[r²SCAN+rVV10] NaCdSb [Pnma, orthorhombic], 121Sb Mössbauer spectrum: isomer shift at Sb nuclei (InSb standard) = 0.77 mm/s, eQV_zz(Sb) = 4.48 mm/s, antimony electric field gradient (V_zz) = -10.2 ×10²¹ V/m², EFG asymmetry (Sb) = 0.67
[DFT-r2SCAN] CaMoSbO6 [C2/c, monoclinic], 121Sb Mössbauer spectrum: isomer shift at Sb nuclei (InSb standard) = 7.02 mm/s, eQV_zz(Sb) = 5.72 mm/s, antimony electric field gradient (V_zz) = -13.0 ×10²¹ V/m², EFG asymmetry (Sb) = 0.38
[r²SCAN+rVV10] CsBaSbSe4 [P21/m, monoclinic], 121Sb Mössbauer spectrum: isomer shift at Sb nuclei (InSb standard) = 1.87 mm/s, eQV_zz(Sb) = -1.22 mm/s, antimony electric field gradient (V_zz) = 2.77 ×10²¹ V/m², EFG asymmetry (Sb) = 0.42
[DFT-r2SCAN] PdPtSb2 [P-3m1, trigonal], 121Sb Mössbauer spectrum: isomer shift at Sb nuclei (InSb standard) = -0.55 mm/s, eQV_zz(Sb) = -1.19 mm/s, antimony electric field gradient (V_zz) = 2.71 ×10²¹ V/m², EFG asymmetry (Sb) = 0.00
[DFT-r2SCAN] CaTi2Sb2O [P4/mmm, tetragonal], 121Sb Mössbauer spectrum: isomer shift at Sb nuclei (InSb standard) = 0.64 mm/s, EFG asymmetry (Sb) = 0.00
[DFT-r2SCAN] Pd2InSb [P21/c, monoclinic], 121Sb Mössbauer spectrum: isomer shift at Sb nuclei (InSb standard) = -0.17 mm/s, eQV_zz(Sb) = 4.10 mm/s, antimony electric field gradient (V_zz) = -9.36 ×10²¹ V/m², EFG asymmetry (Sb) = 0.36
[r²SCAN+rVV10] Y6NiSb2 [P-62m, hexagonal], 121Sb Mössbauer spectrum: isomer shift at Sb nuclei (InSb standard) = 1.74 mm/s, eQV_zz(Sb) = 1.78 mm/s, antimony electric field gradient (V_zz) = -4.07 ×10²¹ V/m², EFG asymmetry (Sb) = 0.00
[DFT-r2SCAN] VMnSb [F-43m, cubic], 121Sb Mössbauer spectrum: isomer shift at Sb nuclei (InSb standard) = 2.48 mm/s, eQV_zz(Sb) = 0.00 mm/s
[DFT-r2SCAN] Cu10Fe2Sb4S13 [I-42m], 121Sb Mössbauer spectrum: isomer shift at Sb nuclei (InSb standard) = -3.42 mm/s, eQV_zz(Sb) = 10.45 mm/s, antimony electric field gradient (V_zz) = -23.8 ×10²¹ V/m², EFG asymmetry (Sb) = 0.35
[r²SCAN+rVV10] Ba2RhSb [Amm2, orthorhombic], 121Sb Mössbauer spectrum: isomer shift at Sb nuclei (InSb standard) = 1.46 mm/s, eQV_zz(Sb) = 2.74 mm/s, antimony electric field gradient (V_zz) = -6.24 ×10²¹ V/m², EFG asymmetry (Sb) = 0.28
[r²SCAN+rVV10] SnSbSe4 [P2/m], 121Sb Mössbauer spectrum: isomer shift at Sb nuclei (InSb standard) = -3.72 mm/s, eQV_zz(Sb) = -0.70 mm/s, antimony electric field gradient (V_zz) = 1.61 ×10²¹ V/m², EFG asymmetry (Sb) = 0.68
[DFT-r2SCAN] MnVSb2O8 [Cmmm, orthorhombic], 121Sb Mössbauer spectrum: isomer shift at Sb nuclei (InSb standard) = 7.69 mm/s, eQV_zz(Sb) = -3.67 mm/s, antimony electric field gradient (V_zz) = 8.37 ×10²¹ V/m², EFG asymmetry (Sb) = 0.34
[r²SCAN+rVV10] AgSbH2F8 [P-1, triclinic], 121Sb Mössbauer spectrum: isomer shift at Sb nuclei (InSb standard) = 9.90 mm/s, eQV_zz(Sb) = 3.46 mm/s, antimony electric field gradient (V_zz) = -7.89 ×10²¹ V/m², EFG asymmetry (Sb) = 0.96
[r²SCAN+rVV10] hexagonal antiperovskite Ba3SbN, 121Sb Mössbauer spectrum: isomer shift at Sb nuclei (InSb standard) = 1.21 mm/s, eQV_zz(Sb) = -1.56 mm/s, antimony electric field gradient (V_zz) = 3.55 ×10²¹ V/m², EFG asymmetry (Sb) = 0.00
[DFT-r2SCAN] BaSbF7 [P21/c, monoclinic], 121Sb Mössbauer spectrum: isomer shift at Sb nuclei (InSb standard) = 9.95 mm/s, eQV_zz(Sb) = -1.51 mm/s, antimony electric field gradient (V_zz) = 3.44 ×10²¹ V/m², EFG asymmetry (Sb) = 0.82
[r²SCAN+rVV10] La8GeSb3Te4 [R-3m], 121Sb Mössbauer spectrum: isomer shift at Sb nuclei (InSb standard) = 1.19 mm/s, eQV_zz(Sb) = -0.78 mm/s, antimony electric field gradient (V_zz) = 1.78 ×10²¹ V/m², EFG asymmetry (Sb) = 0.49
[DFT-r2SCAN] Zr5Sn3Sb [P63/mcm], 121Sb Mössbauer spectrum: isomer shift at Sb nuclei (InSb standard) = 0.98 mm/s, eQV_zz(Sb) = -10.69 mm/s, antimony electric field gradient (V_zz) = 24.4 ×10²¹ V/m², EFG asymmetry (Sb) = 0.00
[DFT-r2SCAN] Y6SbAs2P3 [C2/m], 121Sb Mössbauer spectrum: isomer shift at Sb nuclei (InSb standard) = 1.34 mm/s, eQV_zz(Sb) = -0.74 mm/s, antimony electric field gradient (V_zz) = 1.69 ×10²¹ V/m², EFG asymmetry (Sb) = 0.36
[DFT-r2SCAN] ThCr2Si2-type SrPd2Sb2, 121Sb Mössbauer spectrum: isomer shift at Sb nuclei (InSb standard) = 0.75 mm/s, eQV_zz(Sb) = -8.44 mm/s, antimony electric field gradient (V_zz) = 19.2 ×10²¹ V/m², EFG asymmetry (Sb) = 0.00
[DFT-r2SCAN] ZrPt9Sb2 [P4/mmm, tetragonal], 121Sb Mössbauer spectrum: isomer shift at Sb nuclei (InSb standard) = 0.34 mm/s, eQV_zz(Sb) = 0.79 mm/s, antimony electric field gradient (V_zz) = -1.80 ×10²¹ V/m², EFG asymmetry (Sb) = 0.00
[DFT-r2SCAN] Li3GdSb2 [P-3m1, trigonal], 121Sb Mössbauer spectrum: isomer shift at Sb nuclei (InSb standard) = 1.67 mm/s, eQV_zz(Sb) = -0.45 mm/s, antimony electric field gradient (V_zz) = 1.02 ×10²¹ V/m², EFG asymmetry (Sb) = 0.07
[DFT-r2SCAN] La2Ni4Ge3Sb [P-4m2], 121Sb Mössbauer spectrum: isomer shift at Sb nuclei (InSb standard) = 1.29 mm/s, eQV_zz(Sb) = 8.88 mm/s, antimony electric field gradient (V_zz) = -20.2 ×10²¹ V/m², EFG asymmetry (Sb) = 0.00
[DFT-r2SCAN] Mg2Au2Sb [P4/mbm, tetragonal], 121Sb Mössbauer spectrum: isomer shift at Sb nuclei (InSb standard) = -2.43 mm/s
[DFT-r2SCAN] HfTaSb [I4/mmm, tetragonal], 121Sb Mössbauer spectrum: isomer shift at Sb nuclei (InSb standard) = 2.83 mm/s, eQV_zz(Sb) = 0.30 mm/s, antimony electric field gradient (V_zz) = -0.68 ×10²¹ V/m², EFG asymmetry (Sb) = 0.00
[r²SCAN+rVV10] K3SbSe3 [P213, cubic], 121Sb Mössbauer spectrum: isomer shift at Sb nuclei (InSb standard) = -2.86 mm/s, eQV_zz(Sb) = 10.20 mm/s, antimony electric field gradient (V_zz) = -23.3 ×10²¹ V/m², EFG asymmetry (Sb) = 0.00
[DFT-r2SCAN] NaBeSb [P63/mmc, hexagonal], 121Sb Mössbauer spectrum: isomer shift at Sb nuclei (InSb standard) = 2.01 mm/s, eQV_zz(Sb) = -2.32 mm/s, antimony electric field gradient (V_zz) = 5.28 ×10²¹ V/m², EFG asymmetry (Sb) = 0.00
[r²SCAN+rVV10] Al4Sb3As [P-43m, cubic], 121Sb Mössbauer spectrum: isomer shift at Sb nuclei (InSb standard) = 1.54 mm/s, eQV_zz(Sb) = 1.47 mm/s, antimony electric field gradient (V_zz) = -3.36 ×10²¹ V/m², EFG asymmetry (Sb) = 0.00
[DFT-r2SCAN] Ni9Al2Sb [P4/mmm, tetragonal], 121Sb Mössbauer spectrum: isomer shift at Sb nuclei (InSb standard) = 2.72 mm/s, eQV_zz(Sb) = -2.64 mm/s, antimony electric field gradient (V_zz) = 6.02 ×10²¹ V/m², EFG asymmetry (Sb) = 0.00
[r²SCAN+rVV10] LaBiSb [Cmce], 121Sb Mössbauer spectrum: isomer shift at Sb nuclei (InSb standard) = 0.17 mm/s, eQV_zz(Sb) = -16.81 mm/s, antimony electric field gradient (V_zz) = 38.3 ×10²¹ V/m², EFG asymmetry (Sb) = 0.02
[r²SCAN+rVV10] GeSbSe [Pnna, orthorhombic], 121Sb Mössbauer spectrum: isomer shift at Sb nuclei (InSb standard) = -2.39 mm/s, eQV_zz(Sb) = 8.52 mm/s, antimony electric field gradient (V_zz) = -19.4 ×10²¹ V/m², EFG asymmetry (Sb) = 0.24
[DFT-r2SCAN] Sc4MgC2Sb [P-6m2, hexagonal], 121Sb Mössbauer spectrum: isomer shift at Sb nuclei (InSb standard) = -0.71 mm/s, eQV_zz(Sb) = 15.26 mm/s, antimony electric field gradient (V_zz) = -34.8 ×10²¹ V/m², EFG asymmetry (Sb) = 0.00
[r²SCAN+rVV10] Cs4Na2BiSb [P-6m2, hexagonal], 121Sb Mössbauer spectrum: isomer shift at Sb nuclei (InSb standard) = 0.85 mm/s, eQV_zz(Sb) = 1.82 mm/s, antimony electric field gradient (V_zz) = -4.16 ×10²¹ V/m², EFG asymmetry (Sb) = 0.00